According to DFT-r2SCAN, Sn_{Al} (site 4 of 5) in trigonal InAl5As4Sb2 [No. 156] (1 in 20) (remark: doubtful: the moment doesn't fit the electron count, so bands are partly filled on this k-mesh) has a net μ_spin per cell of 0.767 μB and a maximum local spin moment of 0.106 μB.

At the DFT-HSE06 level, the (10-10) face of rhombohedral LiTl2TiCl6 [No. 148] (8.0 Å film) shows a net spin moment of 0.10 μB per atom.

According to DFT-r2SCAN, Au_{Rh} in tetragonal TiRhCo2 [No. 123] (1 in 8) (remark: doubtful: a missing or small moment may come from starting with too little spin, or none) has a substitutional energy of 0.56 eV.

At the MACE-MPA-0 (machine-learned potential) level, ScLaSe3 [P21/m] shows a heat of formation of -1.81 eV per atom.

At the DFT-r2SCAN level, rhombohedral Ga7P2As3Sb2 [No. 160] shows a unit cell dimension a of 4.060 Å and a lattice parameter c of 69.72 Å.

According to DFT-r2SCAN, a neutral Mg vacancy in MgPd2Zn [I4/mmm] (32-atom cell, from the pure elements) has a formation energy E_f of 2.08 eV.

According to DFT-HSE06, the (0 0 1) face of tetragonal YGe [No. 141] (5.3 Å film) (remark: doubtful) has a N(E) within ~0.2 eV of E_F of 0.540 states/eV per atom.

At the r2SCAN+rVV10 level, Fe_{Ru} in trigonal Ru2Co [No. 164] (1 in 18) shows a N(E) within ~0.4 eV of E_F of 1.136 states/eV per atom, a degree of spin polarisation around E_F of -17.31 % and a maximum local spin moment of 2.960 μB.

According to DFT-PBEsol, the (1 0 1) face of tetragonal triuranium silicide (4.8 Å film) has an electron work function of 3.68 eV.

According to r2SCAN-L, Hf substituting for Zr (next to 12 Cr and 4 Zr) in Zr3Cr8Al [P3m1] (1 in 9) has a substitutional energy of -0.24 eV.

According to DFT-HSE06, the (100) surface of CaRuCoSi2 [I-4m2] (12.0 Å film) has a N(E) within ~0.2 eV of E_F of 0.376 states/eV per atom.

According to DFT-r2SCAN, InGa3AlP5 [Imm2] has a lowest optical phonon frequency at Γ (imaginary shown as negative) of 66.31 cm^-1.

At the HISS level, Sb_{Sn} (site 1 of 2) in orthorhombic CsRbMgSn [No. 38] (1 in 8) shows a calculated maximum gap around the Fermi energy of 0.301 eV and a maximum local spin moment of 0.043 μB.

According to r2SCAN+SOC, Li substituting for Mg in Mg2LaPt [Cmcm] (1 in 12) has a N(E) within ~0.4 eV of E_F of 0.549 states/eV per atom.

According to mBEEF, the (1 0 0) face of tetragonal YMn2B2 [No. 139] (6.9 Å film) has a N(E) within ~0.2 eV of E_F of 0.654 states/eV per atom, a degree of spin polarisation around E_F of -36.45 % and a maximum local spin moment of 3.424 μB.

At the SevenNet-l3i5 (machine-learned potential) level, N_{B} in cubic CaB12Sn [No. 225] (1 in 48) shows a substitutional energy of 0.77 eV.